Computed values

[optB88-vdW] Cl1 F2 Ge1 Rb1 (No. 11) (remark: doubtful: it includes the strain energy of another functional's geometry): formation energy = -2.28 eV atom⁻¹
[rVV10] S3 Se3 Ta1 W2 (No. 8), free-standing 2D crystal, 1-layer slab (remark: doubtful): electron work function = 5.27 eV
[DFT (LDA)] Ge1 Se10 Sn4 (No. 12), free-standing 2D crystal, 1-layer slab: formation energy = -0.22 eV atom⁻¹
[DFT-PBEsol] Ce4 F4 Se1 Te3 (No. 107): D_calc = 7.193 g/cm^3, mean NN distance = 2.734 Å, lattice constant a = 5.800 Å, lattice parameter c = 15.07 Å, mean Te–neighbor distance (13 nearest neighbors) = 3.380 Å, mean Se–neighbor distance (13 nearest neighbors) = 3.347 Å
[DFT-PBEsol] Mo2 Ta2 W3, (10-11)-oriented film, with a thickness of about 11 Å, orientation given in the ordered crystal's own axes: N(E) within ~0.2 eV of EF = 0.728 states/eV per atom
[DFT-HSE06] Ca2 O6 Pb1 Sn1, (010)-oriented film, ≈12-Å-thick layer with the outermost O substituted by Se, indices in the ordered crystal's lattice basis: ionization energy = 7.08 eV
[vdW-DF-cx] As2 Nb1 Se2 Ta1 (No. 15): mean atomic volume = 19.0 Å³ per atom
[HSE12] Ir1 W1, (110)-oriented film, ~8 Å thick ({100} of the parent cubic lattice), outermost Ir replaced by Ni: electron work function = 4.05 eV
[DFT-HSE06] Ba1 Bi1 Cu1 (No. 109), (110) facet, 6.6 Å thin film (remark: doubtful: it includes the strain energy of another functional's geometry): surface energy per unit area = 0.48 J/m2
[DFT-PBEsol] Cd3 S5 Se3 Zn5 (No. 8), neutral copper interstitial defect (Cu_i), pure-element reservoirs, 32-atom supercell: defect formation enthalpy ΔHf = 2.32 eV
[DFT (LDA)] alpha′-Ag3In, palladium-on-silver substitution (PdAg), 1/24 substitution (remark: doubtful): N(E) within ~0.4 eV of EF = 0.328 states/eV per atom
[DFT-HSE06] Ge2 V1 (No. 139), neutral vanadium monovacancy (v_V), 27-site supercell: N(E) within ~0.4 eV of EF = 0.449 states/eV per atom
[r2SCAN+rVV10+SOC] In7 P5 Sb2 (No. 1), neutral phosphorus monovacancy (VP) (site 4 of 5), pure-element reservoirs, 28-atom supercell (remark: doubtful: it includes the strain energy of another functional's geometry): defect formation enthalpy ΔHf = 2.72 eV
[r2SCAN+D3(BJ)] S2 Se6 Ta1 W3 (No. 6), arsenic-on-selenium substitution (AsSe) (site 5 of 6), 1/12 substitution: substitution energy E_sub = 1.50 eV
[EV93] In4S3Se3 (Pm), sheet, 2 layers (remark: doubtful): electron affinity χ = 3.89 eV
[WC] Sr2Rh3Sn (R-3m), Ba substituting for Sr, 1 in 8: N(E) within ~0.4 eV of EF = 0.659 states/eV per atom
[r2SCAN+D3(BJ)] Cl2 Cs2 F4 Rh1 (No. 139), neutral cesium monovacancy (VCs), pure-element reservoirs, 36-atom supercell: defect formation enthalpy ΔHf = 5.80 eV
[MACE-MPA-0 (machine-learned potential)] CdI2-type SiS2 (No. 164), manganese-on-silicon substitution (MnSi), 1/9 substitution (remark: doubtful: it includes the strain energy of another functional's geometry): substitution energy E_sub = -0.12 eV
[DFT-HSE06] H6 N1 O4 P1 (No. 122), germanium-on-phosphorus substitution (GeP), 1/4 substitution (remark: doubtful: the cell's symmetry or starting geometry may have kept it from a lower structure): calculated maximum bandgap in the neighbourhood of the Fermi energy = 5.451 eV, calculated HOMO-LUMO energy gap ΔEHL = 1.104 eV, maximum local spin moment = 0.225 μ_B; vs experiment: undoped H6 N1 O4 P1 (I-42d): optical gap 6.8 eV (approximate one-photon absorption edge)
[DFT-HSE06] HfFePtAl (F-43m), (110) surface, 6.6 Å film (remark: doubtful): N(E) within ~0.2 eV of EF = 0.297 states/eV per atom
[DFT-PBEsol] Sn3Si5Ge8 (R3m), P substituting for Ge (site 4 of 8), 12.5% P: N(E) within ~0.4 eV of EF = 0.138 states/eV per atom
[HSE12s] marcasite-type RuN2, bromine-on-nitrogen substitution (BrN), 1/16 substitution (remark: doubtful: the cell isn't fully relaxed): N(E) within ~0.4 eV of EF = 0.116 states/eV per atom
[DFT-PBEsol] Lu2MnSe4 (I41/amd), Hf substituting for Lu, 1 in 8: lattice constant a = 7.926 Å, lattice parameter c = 11.19 Å, average bond length at the dopant site (6 nearest neighbors) = 2.681 Å, lattice volume change on a per-atom basis = -1.499 %
[PET-OMat-S (machine-learned potential)] Al2 B2 P3 Sb1 (No. 160), (11-20) facet, 5.5 Å thin film: surface energy per unit area = 0.83 J/m2